Q: What does r2SCAN+rVV10 give for an m-HfO₂ (011) slab in vacuum (P21/c, 8 cation layers) (4 H₂O(ads) per side per cell, cell area 37 Å²) (remark: this method missed its lab check)?
A: The γ_surf (mean of both faces, relative to the crystal and free H2O at 0 K) is -0.5 J m⁻² and the integral adsorption energy per H₂O, starting from the uncovered film (negative for exothermic uptake) is -1.465 eV.

Q: What does PBEsol on r2SCAN+rVV10 geometries give for a free-standing (100) slab of tetragonal (P42/nmc) ZrO₂ with 8 cation layers (Miller indices referred to a 3.6 × 3.6 × 5.2 Å cell, 3 HCl adsorbed per 37 Å² surface cell on each side) (remark: not checked against measurements)?
A: The γ_surf (mean of both faces, relative to the crystal and free HCl at 0 K) is -0.4 J m⁻², the E_form from bulk monoclinic P21/c and free molecular HCl at 0 K is -49.1 meV per cation and the parent-crystal ΔE vs. bulk monoclinic (P21/c) is 78.7 meV per cation.

Q: What does r2SCAN on r2SCAN+rVV10 geometries give for a free-standing (110) slab of tetragonal (P42/nmc) Hf₀.₅Zr₀.₅O₂ with 6 cation layers (indexed on a 3.6 × 3.6 × 5.2 Å cell, Hf and Zr in alternate planes, in-plane lattice relaxed, with areas as cut, bare) (remark: not checked against measurements)?
A: The γ_surf (mean of both faces) is 1.9 J m⁻², the energy with respect to the bulk monoclinic (P21/c) phase is 621.0 meV per cation, the parent-crystal ΔE vs. bulk monoclinic (P21/c) is 114.1 meV per cation and the absolute value of the vacuum-level discontinuity across the film is 0.01 eV.

Task: estimate the r2SCAN on r2SCAN+rVV10 geometries result for a free-standing (01-12) film of 3 cation layers cut from α (corundum, R-3c) Ga2O3 (indexed on a 5.0 × 5.0 × 13.4 Å cell, bare) (remark: not checked against measurements).
Answer: γ_surf (mean of both faces) 1.7 J m⁻², energy relative to the bulk β (C2/m) phase 949.8 meV per cation, energy of the crystal that it was cut from relative to the bulk β (C2/m) phase 28.6 meV per cation and absolute value of the vacuum-level discontinuity across the film 1.40 eV